With r²SCAN, we obtain for the 11 O atoms (those within 4 Å of the defect) at interstitial H (charge -1; as H on metal; nearest metals Zn at 1.7 Å, Zn at 1.7 Å, Zn at 2.6 Å, Zn at 2.6 Å and Zn at 2.7 Å) in amorphous oxide of In and Zn in the atomic ratio 1:3 (remark: not checked against measurements; a learned potential made the glass; usually not the lowest form at this charge; without the cell's charged background, about 0.2 eV higher per unit of positive charge) an average defect-induced change in the initial-state O 1s binding energy of the same atoms of -0.19 eV. With LAK + Landauer transport, we obtain for H_i at the asymmetric 70° GB (10 -6 -4 1)/(8 -6 -2 -9), hcp Ru (MLFF-screened site, rank 102 out of 112 counting from the most stable, areal solute concentration 0.99 atoms/nm²) (remark: the same calculation in r2SCAN missed its lab check on pure metals' clean boundaries) an added area-specific resistance vs. the undoped boundary of 0.061 fΩ m², an area-specific resistance of 0.826 fΩ m², an average electron reflection coefficient, incident from the (10 -6 -4 1) grain of 53.8 %, an average electron reflection coefficient, incident from the (8 -6 -2 -9) grain of 59.4 % and an area-normalized Landauer conductance of 0.6855 ×10¹⁵ S/m². Calculations on Si adatom overlayer on Cu(111) (cell cross-section 0.9 nm^2) with r²SCAN+rVV10//rev-vdW-DF2 (remark: lies above a mixture of thinner and denser layers in rev-vdW-DF2) yield an E_f per adsorbate at 4.4 nm⁻² (average, referenced to SiH4(g) and H2(g)) of -0.18 eV, an E_f per adsorbate at 6.7 nm⁻² (average, referenced to SiH4(g) and H2(g)) of -0.22 eV, an E_f per adsorbate at 8.9 nm⁻² (average, referenced to SiH4(g) and H2(g)) of -0.29 eV and an E_f per adsorbate at 11.1 nm⁻² (average, referenced to SiH4(g) and H2(g)) of -0.36 eV. With r²SCAN, we obtain for an In atom (bonded to 5 O at 2.04 to 2.30 Å) in amorphous multicomponent oxide with In, Ga and Zn cations in a mole ratio of 2:1:2 (sample 2, generated by quenching, no defect introduced) (remark: such values missed their lab check, which had only other elements; a learned potential made the glass) a ¹¹⁵In NQCC (C_Q) of -243 MHz and a η (EFG) of 0.67. With r²SCAN-D4//ωB97X-D3(BJ), we obtain for the gas-phase reaction Al(CH3)3 + Si(NH2)4 → Al(NHSi(NH2)3)(CH3)2 + CH4 (second reactant: a molecular model of an amino group; surface modeled: silicon nitride) (remark: not checked against measurements) an enthalpic barrier at 298 K from infinitely separated reactants along the singlet reaction path of -8.2 kJ/mol. With r²SCAN-D4//ωB97X-D3(BJ), we obtain for the gas-phase dissociative ionization e⁻ + AsH2Et → AsHEt⁺ + H + 2 e⁻ (remark: not checked against measurements) a thermochemical threshold at 0 K of 10.99 eV. Calculations on SiF4 + SiH2 → SiH2FSiF3 (insertion, gas phase) with transition-state theory with Eckart tunneling on ωB97M-V//ωB97X-D3(BJ) (remark: this method missed its lab check on rates; may be far slower at low pressure) yield a log10 P_rxn (per collision, T = 100 °C, high-pressure limit) of -5.7, a log10 P_rxn (per collision, T = 200 °C, high-pressure limit) of -5.2, a log10 P_rxn (per collision, T = 300 °C, high-pressure limit) of -4.9 and a log10 P_rxn (per collision, T = 400 °C, high-pressure limit) of -4.7. With DD-PBE0 on HSE06 geometries, we obtain for N on Si's site next to Pt on Si's site in diamond cubic Si (Fd-3m) (charge 0, spin 1/2, about C1 symmetry, nucleus: N with 3 Si at 1.88 Å and 1 Pt at 2.48 Å, part of the defect, 2.48 Å from the atom with the most spin) (remark: this charge is never the stable one) an isotropic ¹⁴N hfcc of -0.12 MHz, an axial part b of the ¹⁴N hyperfine interaction (A∥ = a_iso + 2b) of 0.91 MHz, a ¹⁴N nuclear quadrupole coupling constant of -2.02 MHz and an atomic spin population (Voronoi partitioning) of 0.018 electrons. With r²SCAN, we obtain for an In atom (with a share of the trapped electrons; neighbours O at 2.06, 2.11 and 2.14 Å; nearest metal In at 2.87 Å; 2.76 Å from the defect) at an O vacancy (charge 0; the missing O was bonded to 3 In and 1 Ga; nearest metals In at 2.2 Å, Ga at 2.2 Å, In at 2.4 Å, In at 2.8 Å and In at 3.0 Å) in reduced-density amorphous InGaZnO4 (ρ = 5.53 g cm⁻³) (remark: not checked against measurements; a learned potential made the glass; with the core hole its sign may differ) an In 1s binding energy shift in the initial-state approximation, relative to the In mean in the pristine film of 0.46 eV and an In 1s binding energy shift in the initial-state approximation, relative to the same atom without the defect of 0.42 eV. Calculations on the reaction PhPO3H2 → C6H6O3P* + H* (by O-H scission; PhPO3H2 = phenylphosphonic acid) on OH-terminated amorphous Al2O3 (7.2 OH nm⁻²) (simulation cell cross-section 1.11 nm²) with ωB97M-V//r²SCAN+rVV10 (remark: r2SCAN+rVV10 missed its lab check on barriers; a lower path may exist; includes a surface proton's move; one patch of a glass that a learned potential made; other bonds change too; the slab has a lower form) yield an energy barrier with respect to the adsorbed state of 0.80 eV. With HSE06, we obtain for a defect pair of germanium replacing gallium and a native oxygen interstitial in beta-Ga2O3 (most stable configuration of each charge state) (remark: the pair may not be bound; the supercell may bias an open shell's anisotropy; not checked against measurements) a minimum principal component of the elastic dipole tensor, charge state +2, Fermi level at the valence band maximum (positive for expansion) of 6.3 eV, a median eigenvalue of Pij for q = +2 and EF = Ev (positive = lattice expansion) of 10.1 eV and a maximum eigenvalue of the elastic dipole tensor Pij for q = +2 and EF = E_VBM (positive = expansive) of 14.9 eV. Calculations on gaseous IrCl4 (name: iridium tetrachloride) with ωB97M-V//ωB97X-D3(BJ) yield a ΔE_elec (doublet − quartet) of 0.17 eV.